DFT results

## single Sb atom adsorbed at an A-type, square-microfaceted step of Hf(0001)
transition-state theory on RPBE with PBEsol's prefactor results
remark: the same calculation in r2SCAN+rVV10 missed its lab check on barriers; the program warned about an electronic state; the slab's magnetism may be an artefact
per-path rate constant for adatom hopping on the terrace at 25 °C: 3.3e+10 s⁻¹

## single Zn atom adsorbed at an A-type, square-microfaceted step of Ir(111)
transition-state theory on r2SCAN+rVV10 results
remark: this method missed its lab check on barriers; only a scale, as the barrier is under 3 kT
per-path rate constant for adatom hopping on the terrace at 400 °C: 2e+11 s⁻¹

## single Cr atom adsorbed at an A-type, square-microfaceted step of Pt(111)
transition-state theory on RPBE with PBEsol's prefactor results
remark: the same calculation in r2SCAN+rVV10 missed its lab check on barriers
per-path rate constant for adatom hopping on the terrace at 25 °C: 9.7e+09 s⁻¹
per-path rate constant for adatom hopping on the terrace at 100 °C: 3e+10 s⁻¹
per-path rate constant for adatom hopping on the terrace at 250 °C: 1.1e+11 s⁻¹

## single Al adatom at an A-type step on Al(111) with Bi in every other edge site
transition-state theory on r2SCAN+rVV10 results
remark: this method missed its lab check on barriers; the adatom is metastable, as it's lower once it enters or rearranges the surface; the added element's arrangement is assumed; only a scale, as the barrier is under 3 kT
per-path rate constant for adatom hopping on the terrace at 25 °C: 4.9e+11 s⁻¹
per-path rate constant for adatom hopping on the terrace at 100 °C: 7.3e+11 s⁻¹
per-path rate constant for adatom hopping on the terrace at 250 °C: 1.2e+12 s⁻¹
per-path rate constant for adatom hopping on the terrace at 400 °C: 1.5e+12 s⁻¹

## isolated Ti adatom at the B-type step (triangular microfacet) on Ag(111)
transition-state theory on PBEsol with r2SCAN+rVV10's prefactor results
remark: the same calculation in r2SCAN+rVV10 missed its lab check on barriers; the adatom is metastable, as it's lower once it enters or rearranges the surface; only a scale, as the barrier is under 3 kT
per-path rate constant for adatom hopping on the terrace at 25 °C: 9e+11 s⁻¹
per-path rate constant for adatom hopping on the terrace at 100 °C: 1e+12 s⁻¹
per-path rate constant for adatom hopping on the terrace at 250 °C: 1.2e+12 s⁻¹
per-path rate constant for adatom hopping on the terrace at 400 °C: 1.3e+12 s⁻¹

## a single Ti adatom at a B step (with a triangular microfacet) of Pd(111)
transition-state theory on r2SCAN+rVV10 with PBEsol's prefactor results
remark: this method missed its lab check on barriers; the adatom is metastable, as it's lower once it enters or rearranges the surface; the slab's magnetism may be an artefact
per-path rate constant for adatom hopping on the terrace at 25 °C: 7.2e+10 s⁻¹
per-path rate constant for adatom hopping on the terrace at 100 °C: 1.6e+11 s⁻¹

## single Sb atom adsorbed at an A-type, square-microfaceted step of Zn(0001)
transition-state theory on r2SCAN+rVV10 results
remark: this method missed its lab check on barriers
per-path rate constant for adatom hopping on the terrace at 25 °C: 1.2e+10 s⁻¹
per-path rate constant for adatom hopping on the terrace at 100 °C: 3.4e+10 s⁻¹

## a single Nb adatom at a B step (with a triangular microfacet) of Rh(111)
transition-state theory on PBEsol results
remark: the same calculation in r2SCAN+rVV10 missed its lab check on barriers; the adatom is metastable, as it's lower once it enters or rearranges the surface
per-path rate constant for adatom hopping on the terrace at 25 °C: 780000 s⁻¹
per-path rate constant for adatom hopping on the terrace at 100 °C: 1.6e+07 s⁻¹
per-path rate constant for adatom hopping on the terrace at 250 °C: 5.2e+08 s⁻¹
per-path rate constant for adatom hopping on the terrace at 400 °C: 3.5e+09 s⁻¹

## single Hf atom adsorbed at an A-type, square-microfaceted step of Ru(0001)
transition-state theory on r2SCAN+rVV10 with PBEsol's prefactor results
remark: this method missed its lab check on barriers; the slab's magnetism may be an artefact
per-path rate constant for adatom hopping on the terrace at 25 °C: 3.8e+06 s⁻¹
per-path rate constant for adatom hopping on the terrace at 100 °C: 5.2e+07 s⁻¹
per-path rate constant for adatom hopping on the terrace at 250 °C: 1e+09 s⁻¹
per-path rate constant for adatom hopping on the terrace at 400 °C: 5.4e+09 s⁻¹

## a single Pt adatom at an A step (with a square microfacet) of Os(0001)
transition-state theory on RPBE with r2SCAN+rVV10's prefactor results
remark: the same calculation in r2SCAN+rVV10 missed its lab check on barriers
per-path rate constant for adatom hopping on the terrace at 25 °C: 3.3e+06 s⁻¹
per-path rate constant for adatom hopping on the terrace at 100 °C: 4.9e+07 s⁻¹
per-path rate constant for adatom hopping on the terrace at 250 °C: 1.1e+09 s⁻¹
per-path rate constant for adatom hopping on the terrace at 400 °C: 5.8e+09 s⁻¹

## single Zr atom adsorbed at an A-type, square-microfaceted step of Cu(111)
transition-state theory on PBEsol with r2SCAN+rVV10's prefactor results
remark: the same calculation in r2SCAN+rVV10 missed its lab check on barriers; the adatom is metastable, as it's lower once it enters or rearranges the surface; only a scale, as the barrier is under 3 kT
per-path rate constant for adatom hopping on the terrace at 25 °C: 2.6e+11 s⁻¹
per-path rate constant for adatom hopping on the terrace at 100 °C: 3.7e+11 s⁻¹
per-path rate constant for adatom hopping on the terrace at 250 °C: 5.7e+11 s⁻¹
per-path rate constant for adatom hopping on the terrace at 400 °C: 7.3e+11 s⁻¹

## Mn adatom at a close-packed Au(100) step
transition-state theory on r2SCAN+rVV10 results
remark: this method missed its lab check on barriers
per-path rate constant for adatom hopping on the terrace at 25 °C: 0.18 s⁻¹
per-path rate constant for adatom hopping on the terrace at 100 °C: 87 s⁻¹
per-path rate constant for adatom hopping on the terrace at 250 °C: 100000 s⁻¹
per-path rate constant for adatom hopping on the terrace at 400 °C: 5.1e+06 s⁻¹